Computed values

Compound & System & Functional & Remark & Log10 of the rate constant of the reaction from the adsorbed state in s⁻¹ (250 °C) \\
\hline
β-Si3N4(0001) with 6.0 OH and 6.0 NH per nm² & reaction N-H* + butanal → N-(butanal·H)*, 1.50 nm² cell, gas at 10 Pa & transition-state theory on optB88-vdW//r²SCAN+rVV10 & r2SCAN+rVV10 missed its lab check on sticking probabilities; a lower path may exist; the slab has a lower form; with estimated vibrations & -11.7 \\
amorphous Al2O3 surface bearing 7.2 OH groups per nm² & reaction O-H* + butanal → O-(butanal·H)*, 1.11 nm² periodic slab, gas held at 10 Pa & transition-state theory on optB88-vdW//r²SCAN+rVV10 & r2SCAN+rVV10 missed its lab check on sticking probabilities; includes a surface proton's move; one patch of a glass that a learned potential made; other bonds change too; the slab has a lower form; with estimated vibrations & 2.5 \\